Calculated properties

With r²SCAN+rVV10, we obtain for Ba₃Bi₂O in Cmcm a Bader volume averaged over Ba sites of 29.2 Å3, a Bader volume averaged over Bi sites of 52.2 Å3 and a Bader volume averaged over O sites of 18.4 Å3.